DFT results

Within PBEsol, interstitial silver in wurtzite AlN in P63mc (in the most stable geometry along its diffusion pathway) (remark: not checked against measurements) is found to have a defect relaxation volume in charge state +1 at E_F = E_VBM of 17.5 Å³ and a relaxation volume in charge state +1 with the Fermi level at the conduction band minimum of 24.1 Å³. Interstitial hydrogen in rutile SnO2 (in the most stable geometry along its diffusion pathway) was studied in PBEsol (remark: not checked against measurements), where its defect relaxation volume in charge state +1 at E_F = E_VBM equals 1.8 Å³ and its relaxation volume in charge state +1 with the Fermi level at the conduction band minimum equals 10.4 Å³. Within HSE06, interstitial sulfur in zinc-blende Si0.5Ge0.5 (ordered alloy, lowest-energy configuration along the migration path) (remark: a rival form or path lies close; not checked against measurements) is found to have a V_rel (q = 0) of 20.9 Å³. Within HSE06, interstitial sodium in wurtzite ZnO (in the most stable geometry along its diffusion pathway) (remark: a rival form or path lies close; not checked against measurements) is found to have a defect relaxation volume in charge state +1 at E_F = E_VBM of 10.6 Å³ and a relaxation volume in charge state +1 with the Fermi level at the conduction band minimum of 13.2 Å³. Within DD-r²SCAN, interstitial oxygen next to interstitial hydrogen in diamond cubic Si in Fd-3m (ground-state configuration in each charge state) is found to have a defect relaxation volume in charge state -1 at E_F = E_VBM of 11.9 Å³, a relaxation volume in charge state -1 with the Fermi level at the conduction band minimum of 14.6 Å³, a formation energy shift per percent of tensile biaxial (001) strain, q = -1, at E_F = E_V of -93 meV/%, a strain derivative of the defect formation energy for uniaxial stress along [110] (tensile strain positive), charge state -1, E_F at the VBM, minimum over defect orientations of -76 meV/% and a max ∂E_form/∂ε for [110] uniaxial stress, tension positive, maximum taken over orientations, charge state q = -1, ε_F = VBM of -10 meV/%. A native oxygen interstitial next to interstitial hydrogen in ordered Hf0.5Zr0.5O2 in Pc (alloy with ordered site occupancies, energetically preferred defect structure taken separately for each charge) was studied in r2SCAN (remark: not checked against measurements), where its defect relaxation volume in charge state +1 at E_F = E_VBM equals 8.2 Å³, its relaxation volume in charge state +1 with the Fermi level at the conduction band minimum equals 10.3 Å³, its formation energy shift per percent of tensile biaxial (001) strain, q = +1, at E_F = E_V equals -69 meV/% and its ∂E_form/∂ε for [100] uniaxial loading with free lateral relaxation, tensile strain positive, charge +1, Fermi energy at the VBM equals -48 meV/%. Interstitial Fe in wurtzite GaN in P63mc (in its lowest form at each charge) was studied in HSEsol (remark: not checked against measurements), where its defect relaxation volume in charge state +2 at E_F = E_VBM equals 12.1 Å³, its relaxation volume in charge state +2 with the Fermi level at the conduction band minimum equals 23.9 Å³, its formation energy shift per percent of tensile biaxial (001) strain, q = +2, at E_F = E_V equals -324 meV/%, its strain derivative of the defect formation energy for uniaxial stress along [100] (tensile strain positive), charge state +2, E_F at the VBM, minimum over defect orientations equals -119 meV/% and its max ∂E_form/∂ε for [100] uniaxial stress, tension positive, maximum taken over orientations, charge state q = +2, ε_F = VBM equals -103 meV/%. Germanium on the silicon site in 3C-SiC (ground-state configuration in each charge state) was studied in DD-r²SCAN (remark: not checked against measurements), where its V_rel (q = 0) equals 2.9 Å³, its strain derivative of the formation energy in charge state 0 under tensile biaxial strain in the (001) plane equals -57 meV/% and its dE_f/dε (uniaxial stress ∥ [110], tensile ε > 0, q = 0) equals -30 meV/%. Within r2SCAN, tin on the hafnium site next to fluorine on the oxygen site in monoclinic HfO2 (ground-state configuration in each charge state) (remark: not checked against measurements) is found to have a defect relaxation volume in charge state -1 at E_F = E_VBM of 14.6 Å³, a relaxation volume in charge state -1 with the Fermi level at the conduction band minimum of 13.7 Å³, a formation energy shift per percent of tensile biaxial (001) strain, q = -1, at E_F = E_V of -211 meV/% and a ∂E_form/∂ε for [100] uniaxial loading with free lateral relaxation, tensile strain positive, charge -1, Fermi energy at the VBM of -123 meV/%. Within RPBE, Pt on Au's site in Au in Fm-3m (remark: the same calculation in PBEsol missed its lab check) is found to have a relaxation volume of -3.1 Å³, a biaxial strain coefficient of the formation energy, (111) plane, tensile strain positive of 14 meV/% and a ∂E_form/∂ε for [100] uniaxial loading with free lateral relaxation, tensile strain positive of 2 meV/%. One P atom captured by the Cu monovacancy in CuAl2 in I4/mcm (P adjacent to 2 Cu and 8 Al) was studied in r2SCAN (remark: rough, from a coarse k-mesh), where its relaxation volume equals 4.0 Å³. Within r2SCAN, interstitial zinc in diamond-cubic Ge in Fd-3m (ground-state configuration in each charge state) is found to have a defect relaxation volume in charge state +1 at E_F = E_VBM of 17.8 Å³, a relaxation volume in charge state +1 with the Fermi level at the conduction band minimum of 25.2 Å³, a formation energy shift per percent of tensile biaxial (001) strain, q = +1, at E_F = E_V of -104 meV/% and a ∂E_form/∂ε for [110] uniaxial loading with free lateral relaxation, tensile strain positive, charge +1, Fermi energy at the VBM of -51 meV/%. Within r2SCAN, a substitutional silver dopant in bcc Mo (remark: the same calculation in PBEsol missed its lab check) is found to have a relaxation volume of 1.2 Å³, a biaxial strain coefficient of the formation energy, (110) plane, tensile strain positive of -22 meV/% and a ∂E_form/∂ε for [100] uniaxial loading with free lateral relaxation, tensile strain positive of -10 meV/%. Within HSE06, the arsenic vacancy in cubic BAs (ground-state configuration in each charge state) (remark: the same atoms are lower as another defect; the spin is unsure; not checked against measurements) is found to have a defect relaxation volume in charge state -1 at E_F = E_VBM of -2.4 Å³, a relaxation volume in charge state -1 with the Fermi level at the conduction band minimum of -1.3 Å³, a lowest (most negative or least positive) strain derivative of the formation energy among defect orientations, (001) biaxial tension, charge state -1, Fermi level at the valence band maximum of -12 meV/%, an upper bound over defect orientations of the formation energy change per unit tensile biaxial strain in the (001) plane, charge -1, Fermi level at VBM of 56 meV/%, a strain derivative of the defect formation energy for uniaxial stress along [110] (tensile strain positive), charge state -1, E_F at the VBM, minimum over defect orientations of -6 meV/% and a max ∂E_form/∂ε for [110] uniaxial stress, tension positive, maximum taken over orientations, charge state q = -1, ε_F = VBM of 28 meV/%. One H atom captured by the Si monovacancy in Mo3Si in Pm-3n (hydrogen with 3 Mo in its first coordination shell) was studied in r2SCAN (remark: rough, from a coarse k-mesh), where its relaxation volume equals -3.0 Å³. Interstitial manganese in sinoite (Si2N2O) (in the most stable geometry along its diffusion pathway) was studied in HSE06 (remark: not checked against measurements), where its defect relaxation volume in charge state +2 at E_F = E_VBM equals -8.6 Å³ and its relaxation volume in charge state +2 with the Fermi level at the conduction band minimum equals 10.0 Å³. Interstitial Ti in β-Si3N4 in P63/m (in its lowest form at each charge) was studied in HSE06 (remark: not checked against measurements), where its defect relaxation volume in charge state +2 at E_F = E_VBM equals 2.8 Å³ and its relaxation volume in charge state +2 with the Fermi level at the conduction band minimum equals 7.2 Å³. Within HSE06, the aluminum vacancy next to silicon on the aluminum site in alpha-Al2O3 in R-3c (ground-state configuration in each charge state) (remark: not checked against measurements) is found to have a defect relaxation volume in charge state -2 at E_F = E_VBM of 0.7 Å³, a relaxation volume in charge state -2 with the Fermi level at the conduction band minimum of -15.7 Å³, a formation energy shift per percent of tensile biaxial (001) strain, q = -2, at E_F = E_V of -81 meV/% and a ∂E_form/∂ε for [100] uniaxial loading with free lateral relaxation, tensile strain positive, charge -2, Fermi energy at the VBM of -29 meV/%. Chromium on the silicon site in α-quartz SiO2 in P3221 (ground-state configuration in each charge state) was studied in r2SCAN (remark: not checked against measurements), where its defect relaxation volume in charge state +1 at E_F = E_VBM equals -0.4 Å³ and its relaxation volume in charge state +1 with the Fermi level at the conduction band minimum equals 14.5 Å³. Within DD-r²SCAN, the lanthanum vacancy in rhombohedral LaAlO3 (ground-state configuration in each charge state) (remark: rough, as the host's stress is far from linear; not checked against measurements) is found to have a defect relaxation volume in charge state -2 at E_F = E_VBM of 0.2 Å³ and a relaxation volume in charge state -2 with the Fermi level at the conduction band minimum of 2.9 Å³. Within RPBE, germanium on the nickel site in B31 NiSi (remark: not checked against measurements) is found to have a relaxation volume of 9.9 Å³, a biaxial strain coefficient of the formation energy, (001) plane, tensile strain positive of -160 meV/% and a ∂E_form/∂ε for [100] uniaxial loading with free lateral relaxation, tensile strain positive of 11 meV/%. Within r2SCAN, C on Si's site in LuSi in Cmcm (remark: another form has nearly the same energy) is found to have a relaxation volume in a 192-site supercell of -9.9 Å³, a distance from the point-defect atom to the closest silicon atom of 2.10 Å, a Δr(C), displacement of the defect atom from the site centre of 0.52 Å and a Bader charge of the C defect atom of -2.00 e. Within DD-r²SCAN, interstitial hydrogen in C-type Sc2O3 (ground-state configuration in each charge state) (remark: not checked against measurements) is found to have a defect relaxation volume in charge state +1 at E_F = E_VBM of 2.4 Å³, a relaxation volume in charge state +1 with the Fermi level at the conduction band minimum of 3.7 Å³, a lowest (most negative or least positive) strain derivative of the formation energy among defect orientations, (001) biaxial tension, charge state +1, Fermi level at the valence band maximum of -50 meV/%, an upper bound over defect orientations of the formation energy change per unit tensile biaxial strain in the (001) plane, charge +1, Fermi level at VBM of 3 meV/%, a strain derivative of the defect formation energy for uniaxial stress along [110] (tensile strain positive), charge state +1, E_F at the VBM, minimum over defect orientations of -29 meV/% and a max ∂E_form/∂ε for [110] uniaxial stress, tension positive, maximum taken over orientations, charge state q = +1, ε_F = VBM of 10 meV/%. As on C's site next to N on C's site in C in Fd-3m (in its lowest form at each charge) was studied in DD-r²SCAN, where its defect relaxation volume in charge state +1 at E_F = E_VBM equals 12.4 Å³, its relaxation volume in charge state +1 with the Fermi level at the conduction band minimum equals 13.2 Å³, its lowest (most negative or least positive) strain derivative of the formation energy among defect orientations, (001) biaxial tension, charge state +1, Fermi level at the valence band maximum equals -692 meV/%, its upper bound over defect orientations of the formation energy change per unit tensile biaxial strain in the (001) plane, charge +1, Fermi level at VBM equals -554 meV/%, its strain derivative of the defect formation energy for uniaxial stress along [110] (tensile strain positive), charge state +1, E_F at the VBM, minimum over defect orientations equals -438 meV/% and its max ∂E_form/∂ε for [110] uniaxial stress, tension positive, maximum taken over orientations, charge state q = +1, ε_F = VBM equals -247 meV/%. Within r2SCAN, the gallium vacancy next to nitrogen on the oxygen site in InGaZnO4 in P2/m (cation-ordered structure, lowest-energy configuration for each charge state) (remark: the pair may not be bound; not checked against measurements) is found to have a defect relaxation volume in charge state -3 at E_F = E_VBM of 7.0 Å³ and a relaxation volume in charge state -3 with the Fermi level at the conduction band minimum of -2.5 Å³. Within DD-r²SCAN, magnesium on the copper site in cuprite Cu2O (ground-state configuration in each charge state) (remark: not checked against measurements) is found to have a V_rel (q = 0) of -9.9 Å³. Co on Al's site in Al3Ti in I4/mmm (the 2b Al site, D022 structure) was studied in r2SCAN, where its relaxation volume in a 256-site supercell equals -3.2 Å³, its distance from the point-defect atom to the closest titanium atom equals 2.71 Å, its Bader charge of the Co defect atom equals -0.80 e and its Co defect site moment along the supercell's total magnetic moment equals 2.01 μB. Palladium on the gallium site in monoclinic Ga2O3 (ground-state configuration in each charge state) was studied in r2SCAN (remark: not checked against measurements), where its defect relaxation volume in charge state +1 at E_F = E_VBM equals 1.7 Å³, its relaxation volume in charge state +1 with the Fermi level at the conduction band minimum equals 8.9 Å³, its formation energy shift per percent of tensile biaxial (001) strain, q = +1, at E_F = E_V equals -22 meV/% and its ∂E_form/∂ε for [100] uniaxial loading with free lateral relaxation, tensile strain positive, charge +1, Fermi energy at the VBM equals 8 meV/%. Within HSE06, copper on the indium site in zinc-blende InP in F-43m (ground-state configuration in each charge state) is found to have a defect relaxation volume in charge state -2 at E_F = E_VBM of -15.8 Å³, a relaxation volume in charge state -2 with the Fermi level at the conduction band minimum of -44.2 Å³, a formation energy shift per percent of tensile biaxial (001) strain, q = -2, at E_F = E_V of 63 meV/% and a ∂E_form/∂ε for [110] uniaxial loading with free lateral relaxation, tensile strain positive, charge -2, Fermi energy at the VBM of 31 meV/%. The oxygen vacancy next to germanium on the lanthanum site in hexagonal La2O3 (ground-state configuration in each charge state) was studied in r2SCAN (remark: not checked against measurements), where its defect relaxation volume in charge state -1 at E_F = E_VBM equals 5.2 Å³, its relaxation volume in charge state -1 with the Fermi level at the conduction band minimum equals 4.9 Å³, its formation energy shift per percent of tensile biaxial (001) strain, q = -1, at E_F = E_V equals -65 meV/%, its strain derivative of the defect formation energy for uniaxial stress along [100] (tensile strain positive), charge state -1, E_F at the VBM, minimum over defect orientations equals -23 meV/% and its max ∂E_form/∂ε for [100] uniaxial stress, tension positive, maximum taken over orientations, charge state q = -1, ε_F = VBM equals -6 meV/%. Within r2SCAN, a substitutional tungsten dopant in hcp Ru in P63/mmc (remark: the same calculation in PBEsol missed its lab check) is found to have a relaxation volume of 2.3 Å³, a biaxial strain coefficient of the formation energy, (001) plane, tensile strain positive of -60 meV/% and a ∂E_form/∂ε for [100] uniaxial loading with free lateral relaxation, tensile strain positive of -22 meV/%. Interstitial fluorine in Cu in Fm-3m (additional low-lying site, F in 4-fold Cu coordination, offset by 1.55 Å from the nearest unrelaxed Cu position) was studied in r2SCAN (remark: rough, from a coarse k-mesh), where its relaxation volume equals 16.2 Å³.